Computed values

gaseous Zr(OMe)3(SMe), name: (methanethiolato)trimethoxozirconium by B2GP-PLYP-D3(BJ)//ωB97X-D3(BJ) (remark: not checked against measurements; the ion is at best metastable) -> negative-ion vertical detachment energy 1.06 eV
gaseous WF2(OH), name: difluoro(hydroxo)tungsten by B2GP-PLYP-D3(BJ)//ωB97X-D3(BJ) (remark: not checked against measurements) -> negative-ion vertical detachment energy 1.22 eV
gaseous c-C3F6O, name: hexafluoropropylene oxide by ωB97M-V//ωB97X-D3(BJ) (remark: not checked against measurements; spin-contaminated) -> anion vertical detachment energy (after anion rearrangement) 4.94 eV
gaseous AgCl(PMe3), name: chloro(trimethylphosphine)silver by B2GP-PLYP-D3(BJ)//ωB97X-D3(BJ) (remark: not checked against measurements; the ion is at best metastable) -> negative-ion vertical detachment energy 0.82 eV